Computed values

wurtzite GaN with 25% Sc on the cation sublattice, the Sc atoms filling neighboring basal planes in turn, relaxed lattice, Ga36Sc12N48 simulation cell
functional: PBEsol
remark: the same calculation in HSE06 missed its lab check
calculated VBM–CBM gap (counting any defect levels): 2.1 eV

the reaction CO2* → CO* + O* on Ir(211)
functional: harmonic transition-state theory on rev-vdW-DF2
remark: this method missed its lab check on barriers
lg(k_fwd/s⁻¹) at 200 °C: 8.5
lg(k_fwd/s⁻¹) at 300 °C: 9.2
lg(k_fwd/s⁻¹) at 400 °C: 9.7
log10 of the reverse rate coefficient in s⁻¹ per surface site at 300 °C, for unit coverages of the reacting species: -2.3
log10 of the reactive sticking probability at 300 °C: -1.1

hydroxyl-terminated α-Al2O3(0001) (15.3 μ-OH/nm²), band of the antisymmetric Hf-Cl stretch of Cl bonded to Hf (one mode per cell) at the reacting site after the step O-H* + HfCl4 → O-HfCl3* + HCl, cell area 1.4 nm²
functional: rev-vdW-DF2
remark: not checked against measurements; the product may have lower forms; less sure, as it couples to atoms that were held
integrated IR absorption intensity per cell, polarised along the surface normal: 4.9 km/mol

beta-trisilicon tetranitride, Sn dopant on a Si site, charge -1, spin 1/2, about Cs symmetry, nucleus: Si with 4 N at 1.67 to 1.76 Å, 3.02 Å from the atom with the most spin, mean of 2 alike
functional: HSE06
remark: this charge is never the stable one; the isotropic part lacks core polarization
isotropic part of the ²⁹Si hyperfine tensor: 4.50 MHz
b(²⁹Si) (A∥ = a + 2b): -1.15 MHz

reaction ScCp2Cl* → ScCpCl* + (Cp)* on Al/Sc-terminated Al3Sc(111)
functional: RPBE//rev-vdW-DF2
remark: this method puts whole depositions too far uphill
ΔrE for separately adsorbed species: -0.57 eV

elementary step TiBr4* + H* ⟶ TiBr3* + HBr* on Al-terminated γ-phase TiAl(110)
functional: rev-vdW-DF2
remark: this method missed its lab check; only an estimate, as no saddle converged
activation barrier from reactants adsorbed at infinite separation: 2.02 eV

gas-phase protolysis NiCp2 + HCl → NiCpCl + CpH
functional: ωB97M-V//ωB97X-D3(BJ)
transmission coefficient κ (Eckart tunneling, highest TS, 100 °C): 1
transmission coefficient κ (Eckart tunneling, highest TS, 200 °C): 1
transmission coefficient κ (Eckart tunneling, highest TS, 300 °C): 1
transmission coefficient κ (Eckart tunneling, highest TS, 400 °C): 1

a-InGaZnO4 at a low density of 5.53 g/cm³, In atom (neighbours O at 2.10, 2.12, 2.14, 2.22, 2.36 and 2.46 Å; nearest metal Zn at 3.07 Å; 3.0 Å from the defect) at an O vacancy (charge +2; the missing O was bonded to 2 In and 1 Ga; nearest metals In at 2.5 Å, Ga at 3.0 Å, In at 3.0 Å, Zn at 3.1 Å and In at 3.3 Å)
functional: r2SCAN ΔSCF
remark: not checked against measurements; a learned potential made the glass; without the cell's charged background, about 0.2 eV higher per unit of positive charge
In 3d BE shift vs. mean In BE of the defect-free film: 0.16 eV